gas-phase dissociative ionization e⁻ + Co(vtms)(CO)2(NO) → Co(vtms)(CO)2 + NO⁺ + 2 e⁻, vtms: vinyltrimethylsilane; B2GP-PLYP-D3(BJ)//ωB97X-D3(BJ) (remark: not checked against measurements; spin-contaminated); minimum energy thermochemically required for the reaction at 0 K 10.48 eV
reactant complex of the gas-phase oxidative addition IrCp + NH3 → IrH(NH2)Cp, multiplicity = 3; r2SCAN-D4//ωB97X-D3(BJ) (remark: not checked against measurements; strong spin-orbit coupling is left out); ΔH(298 K) relative to separated reactants -163.1 kJ/mol
baddeleyite-type HfO2, Nb–F defect pair (Nb_Hf–F_i), most stable configuration of each charge state; DD-r2SCAN (remark: the supercell may bias an open shell's anisotropy; not checked against measurements); lowest principal value of the elastic dipole tensor for q = +1, E_F = E_VBM (positive = expansive) -8.7 eV; elastic dipole P_mid (intermediate eigenvalue, positive for outward expansion of the crystal), charge +1, E_F = VBM -3.6 eV; highest principal component of the elastic dipole tensor, P_max (charge state +1, Fermi level at the valence band maximum, positive for expansion of the host) 2.7 eV
clean Si(100)-p(2×2) buckled-dimer surface after addition of 5.1 Br atoms per nm², recoil ejection of SiBr from the surface, SiBr with 3 Si-Si bonds to the surface given a translational kick straight out along the normal, its Si starting 2.10 Å under the highest atom, in a 1.18 nm² cell at 0 K; HSE06 on r2SCAN geometries (remark: the same calculation in r2SCAN missed its lab check on differences between elements' cohesive energies); unrelaxed binding energy of SiBr (cost of removal as a neutral unit, all atoms fixed) 6.16 eV